DFT results

HfZrVS<sub>6</sub> (Cm), 2D sheet, 1L
functional: HSEsol
ionization potential: 6.69 eV

Co<sub>5</sub>Pd<sub>2</sub> (C2/m)
functional: hybrid DFT (HSE06)
remark: doubtful: it includes the strain energy of another functional's geometry
ΔE<sub>f</sub>: -0.16 eV per atom

alpha-SnO, tellurium at the tin position, site fraction 1/16
functional: rVV10
energy of substitution: 3.12 eV

VHf<sub>2</sub>TaC<sub>4</sub> (11-20) surface (R-3m), film thickness 4.7 Å
functional: HLE17
work function φ: 4.50 eV

Sn<sub>2</sub>Ge<sub>5</sub> (P1)
functional: DFT (PBEsol)
density of states within about 0.4 eV of the Fermi energy: 0.077 states/eV per atom

CaMgCu (100) surface (P4/nmm), film thickness 16.9 Å
functional: DFT (PBEsol)
work function φ: 3.14 eV

CaMg<sub>5</sub>P<sub>4</sub> (P-3m1)
functional: HSE12s
computed band-gap energy: 1.89 eV

Ta<sub>3</sub>WRu<sub>2</sub> (101) surface (P4/mmm), film thickness 9.0 Å
functional: DFT (r2SCAN)
work function φ: 4.25 eV

MgNi<sub>2</sub>Si<sub>2</sub>, thin (100)-oriented layer, ~11 Å thick, indexed on the ordered crystal's axes, outermost Mg replaced by Cd
functional: DFT (PBEsol)
nearest-neighbor distance averaged over all atoms: 2.369 Å
out-of-plane distance between the outermost atoms: 9.918 Å
distance from a substituted site to the nearest host atom in the film: 2.953 Å

SbP<sub>5</sub> (P2<sub>1</sub>/m)
functional: DFT (PBEsol)
Debye temperature (elastic): 337.4 K

MgMoFe4 (F-43m), neutral Mo-on-Fe antisite, 24-atom cell
functional: DFT (r2SCAN)
remark: doubtful
density of states within about 0.4 eV of the Fermi energy: 0.644 states/eV per atom
spin polarisation of the electronic states near the Fermi level: 19.33 %
total spin moment m<sub>s</sub> of the cell: 29.16 Bohr magnetons
maximum local spin moment: 2.488 Bohr magnetons

NbNi2Si2 (I4/mmm), Co substituting for Ni, 1 in 10
functional: vdW-DF-cx
density of states within about 0.4 eV of the Fermi energy: 0.610 states/eV per atom
spin polarisation of the electronic states near the Fermi level: -0.81 %
total spin moment m<sub>s</sub> of the cell: 0.325 Bohr magnetons
maximum local spin moment: 0.136 Bohr magnetons

L12 Fe3Ga (Pm-3m), Ir substituting for Ga, 1 in 8
functional: PET-OMat-S (machine-learned potential)
energy of substitution: 0.76 eV

MgCd<sub>2</sub>ZnTe<sub>3</sub>S (Cm)
functional: SCAN+rVV10
mean atomic volume: 29.7 Å^3/atom

Ta<sub>4</sub>Cr, thin (100)-oriented layer, approx. thickness: 7 Å, orientation: {210} (parent cubic basis), substitution: Hf for outermost Ta
functional: DFT (PBEsol)
nearest-neighbor distance averaged over all atoms: 2.631 Å
out-of-plane distance between the outermost atoms: 6.532 Å
distance from a substituted site to the nearest host atom in the film: 2.808 Å

LaHfAu<sub>2</sub>Ga<sub>2</sub> (11-20) surface (P-6m2), film thickness 8.9 Å
functional: HSE12s
work function φ: 4.24 eV

(010) monoclinic Cu₂CdGeSSe₃ surface (Cm, no. 8), 16.0 Å film
functional: DFT (PBEsol)
surface energy σ: 0.56 J m-2

TiMoTe<sub>4</sub> (P-3m1), iodine at the tellurium position (site 1 of 4), site fraction 1/24
functional: vdW-DF3-opt1
density of states within about 0.4 eV of the Fermi energy: 0.421 states/eV per atom

UPd2Ge2 (I4/mmm), (100) surface, 6.1 Å film
functional: DFT (LDA)
remark: not the ground state; doubtful: the result may have an error that comes from the set-up or the analysis
maximum local spin moment: 2.428 Bohr magnetons

CuInTe<sub>2</sub> (I-42d), bismuth at the tellurium position, site fraction 1/16
functional: hybrid DFT (HSE06)
remark: doubtful: the moment doesn't fit the electron count, so bands are partly filled on this k-mesh
computed largest spacing between adjacent energy levels near the Fermi level: 0.407 eV
computed HOMO-LUMO gap: 0.000 eV
total spin moment m<sub>s</sub> of the cell: 0.750 Bohr magnetons
maximum local spin moment: 0.146 Bohr magnetons
lab value: undoped CuInTe2 (chalcopyrite, I-42d): band gap = 0.95 eV (298 K)

Y<sub>2</sub>NiAl<sub>4</sub>Si<sub>2</sub> (I4/mmm)
functional: DFT (PBEsol)
remark: doubtful: it relaxed to a cell whose proportions differ from the given one's by over 8%
density of states within about 0.4 eV of the Fermi energy: 0.321 states/eV per atom

ScHfAg (Pnma)
functional: MACE-MPA-0 (machine-learned potential)
lowest optical phonon frequency at Γ (imaginary shown as negative): 56.11 1/cm

Al3B2P5 (R3m), neutral B interstitial, 30-atom cell
functional: DFT (PBEsol)
computed HOMO-LUMO gap: 0.000 eV

Y2Sc4AlN7 (R-3m)
functional: DFT (r2SCAN)
length of lattice vector a: 3.227 Å
length of lattice vector c: 55.18 Å